First-principles data

[HSE06] Yb-doped polar orthorhombic Hf0.5Zr0.5O2 (Pca2₁) with Yb on 12.5% of cation sites and charge-compensating vacancies on 3.12% of O sites, 0 GPa, Hf14Zr14Yb4O62 quasirandom supercell, single configuration, single domain, 1-axis on the long axis, 3-axis on the polarization vector as defined from cubic fluorite (remark: not checked against measurements; functionals disagree widely): piezoelectric strain coefficient d33 = -0.2 pm/V, piezoelectric strain coefficient d33,f of a laterally clamped film, along c = -0.81 pm/V
[r2SCAN] wurtzite Al0.75Sc0.25N with Hf on 2.08% of the cation sites and C on 2.08% of the anion sites, stress-free, one quasi-random Al35Sc12HfCN47 cell, single domain (remark: the same calculation in r2SCAN+rVV10 missed its lab check): piezoelectric strain coefficient d33 = 16.1 pm/V, piezoelectric strain coefficient d31 = -5.8 pm/V, piezoelectric strain coefficient d15 = -2.3 pm/V, piezoelectric strain coefficient d33,f of a laterally clamped film, along c = 9.85 pm/V
[PBEsol] wurtzite Zn0.67Mg0.33O in which Li replaces 4.17% of the cations and 2.08% of the O sites are left vacant for charge compensation, 0 GPa, Zn30Mg16Li2O47 quasirandom supercell, single configuration, one polar domain (remark: the same calculation in r2SCAN+rVV10 missed its lab check): piezoelectric strain coefficient d33 = 16.9 pm/V, piezoelectric strain coefficient d31 = -7.6 pm/V, piezoelectric strain coefficient d15 = -11.4 pm/V, piezoelectric strain coefficient d33,f of a laterally clamped film, along c = 8.38 pm/V
[r2SCAN] wurtzite-structure Al0.67Sc0.33N containing 2.08 at.% magnesium and 2.08 at.% titanium relative to total cations, 0 GPa, Al30Sc16TiMgN48 quasirandom supercell, single configuration, one polar domain (remark: the same calculation in r2SCAN+rVV10 missed its lab check): piezoelectric strain coefficient d33 = 23.0 pm/V, piezoelectric strain coefficient d31 = -8.1 pm/V, piezoelectric strain coefficient d15 = -2.2 pm/V, piezoelectric strain coefficient d33,f of a laterally clamped film, along c = 12.48 pm/V
[PBEsol] wurtzite-structure GaN containing 16.7 at.% magnesium and 16.7 at.% hafnium relative to total cations, 0 GPa, Ga32Mg8Hf8N48 quasirandom supercell, single configuration, one polar domain (remark: the same calculation in r2SCAN+rVV10 missed its lab check): piezoelectric strain coefficient d33 = 10.4 pm/V, piezoelectric strain coefficient d31 = -4.1 pm/V, piezoelectric strain coefficient d15 = -3.7 pm/V, piezoelectric strain coefficient d33,f of a laterally clamped film, along c = 6.71 pm/V
[HSE06] wurtzite GaN in which Be replaces 12.5% of the cations and 4.17% of the N sites are left vacant for charge compensation, 0 GPa, Ga42Be6N46 quasirandom supercell, single configuration, one polar domain (remark: the same calculation in r2SCAN+rVV10 missed its lab check): piezoelectric strain coefficient d33 = 2.6 pm/V, piezoelectric strain coefficient d31 = -1.4 pm/V, piezoelectric strain coefficient d15 = -2.9 pm/V, piezoelectric strain coefficient d33,f of a laterally clamped film, along c = 1.94 pm/V
[HSE06] wurtzite GaN with La on 41.7% of the cation sites, stress-free, one quasi-random Ga28La20N48 cell, single domain (remark: the same calculation in r2SCAN+rVV10 missed its lab check; uncertain, as one strain is very soft): piezoelectric strain coefficient d33 = 18.9 pm/V, piezoelectric strain coefficient d31 = -10.6 pm/V, piezoelectric strain coefficient d15 = -14.7 pm/V
[r2SCAN] germanium-doped wurtzite Al0.67Sc0.33N (6.25% of the cation sites) with 2.08% compensating cation vacancies, 0 GPa, Al28Sc16Ge3N48 quasirandom supercell, single configuration, one polar domain (remark: the same calculation in r2SCAN+rVV10 missed its lab check): piezoelectric strain coefficient d33 = 19.8 pm/V, piezoelectric strain coefficient d31 = -6.7 pm/V, piezoelectric strain coefficient d15 = -2.4 pm/V, piezoelectric strain coefficient d33,f of a laterally clamped film, along c = 11.97 pm/V
[PBEsol] polar o-Hf0.5Zr0.5O2 with 25% of the cations replaced by Ti, 0 GPa, Hf12Zr12Ti8O64 quasirandom supercell, single configuration, single domain, 1-axis on the long axis, 3-axis on the polarization vector as defined from cubic fluorite (remark: not checked against measurements): piezoelectric strain coefficient d33 = -2.9 pm/V, piezoelectric strain coefficient d31 = -15.5 pm/V, piezoelectric strain coefficient d32 = -3.4 pm/V, piezoelectric strain coefficient d15 = -15.7 pm/V, piezoelectric strain coefficient d24 = 11.5 pm/V, piezoelectric strain coefficient d33,f of a laterally clamped film, along c = -6.25 pm/V
[r2SCAN+rVV10] Ge-doped, O-deficient polar orthorhombic Pca2_1 Hf0.5Zr0.5O2 with Ge on 6.25% of cation sites and uncompensated vacancies on 1.56% of O sites, 0 GPa, Hf15Zr15Ge2O63 quasirandom supercell, single configuration, single domain, 1-axis on the long axis, 3-axis on the polarization vector as defined from cubic fluorite (remark: not checked against measurements): piezoelectric strain coefficient d33 = -2.9 pm/V, piezoelectric strain coefficient d31 = -3.2 pm/V, piezoelectric strain coefficient d32 = -2.4 pm/V, piezoelectric strain coefficient d15 = -6.4 pm/V, piezoelectric strain coefficient d24 = 10.1 pm/V, piezoelectric strain coefficient d33,f of a laterally clamped film, along c = -4.54 pm/V
[r2SCAN] Y,Sc-codoped polar orthorhombic (Pca2_1) ZrO2 with Y on 3.12% and Sc on 3.12% of the cation sites and compensating vacancies on 1.56% of the O sites, 0 GPa, Zr30YScO63 quasirandom supercell, single configuration, single domain, 1-axis on the long axis, 3-axis on the polarization vector as defined from cubic fluorite (remark: not checked against measurements): piezoelectric strain coefficient d33 = -1.6 pm/V, piezoelectric strain coefficient d31 = -3.1 pm/V, piezoelectric strain coefficient d32 = -2.7 pm/V, piezoelectric strain coefficient d15 = -3.3 pm/V, piezoelectric strain coefficient d24 = 9.1 pm/V, piezoelectric strain coefficient d33,f of a laterally clamped film, along c = -3.37 pm/V
[r2SCAN] wurtzite-phase Al0.75Sc0.25N in which 2.08% vacancies on the cation sublattice are compensated by 2.08% vacancies on the nitrogen sublattice, 0 GPa, Al35Sc12N47 quasirandom supercell, single configuration, one polar domain: piezoelectric strain coefficient d33 = 17.6 pm/V, piezoelectric strain coefficient d31 = -5.8 pm/V, piezoelectric strain coefficient d15 = -2.0 pm/V, piezoelectric strain coefficient d33,f of a laterally clamped film, along c = 11.34 pm/V